Q: What does r2SCAN give for a germanium vacancy (V_Ge) in the vicinity of the Ge(001)-Al$_{2}$O$_{3}$ interface (0.6 Å into the Ge from interface 1, the upper (001) face of Ge against Al2O3, at a site bonded to 2 Ge + 2 O, Fermi level at the VBM of Ge, against Ge) (remark: one site in one model; includes a wider rearrangement of the stack; its rebonding leaves an atom further out short of a bond; not converged with the cell's size; not checked against measurements)?
A: The formation energy (charge 0) is 1.85 eV.